Simulation summary

Si(100)-(2×1) passivated with one F per dimer atom (two per dimer), etch step F2(g) → F (on a further Si) + F (on its neighbour Si and the site's own Ge), with the surface's Si-Ge (the named bond) parted (the first reaction of F2 near the Ge-Si back bond of (*Si)2(*SiF)GeF; Ge in place of the reacting Si atom), surface unit cell of 1.18 nm² by RPBE//r2SCAN+rVV10 (remark: not checked against measurements) => adsorption energy E$_{ads}$ prior to reaction, with negative values for exothermic adsorption 0.25 eV, reaction energy relative to the separated reactants -4.64 eV
α-cristobalite SiO2(101) with 4.9 single silanols per nm², etch step (*O)2Si(OH)2 + H3PO4(g) → (*O)Si(OH)2(OPO(OH)2) + *OH (H3PO4 breaking the Si-O back bond; once the site has reacted with 1 H2O), 1.63 nm² cell by RPBE//r2SCAN+rVV10 (remark: not checked against measurements) => adsorption energy E$_{ads}$ prior to reaction, with negative values for exothermic adsorption -0.70 eV, reaction energy relative to the separated reactants 0.10 eV, energy of reaction at the most stable site found, referenced to the separated reactants -0.30 eV